lateral Si diffusion within the coincidence-lattice interface of Ir(111) on N-terminated TiN(111), 16:13 surface unit cells, twist angle 13.9°, in-plane strain in TiN of 0.8% and 0.8%; r2SCAN meta-GGA (remark: this method missed its lab check; an idealized interface); migration energy of the Si–vacancy pair on Ir sites along [-101]: 2.27 eV; migration energy of the Si–vacancy pair on Ir sites along [1-21]: 2.27 eV; Em of the Si interstitial/interstitialcy along [-101]: 1.55 eV; Em of the Si interstitial/interstitialcy along [1-21]: 1.55 eV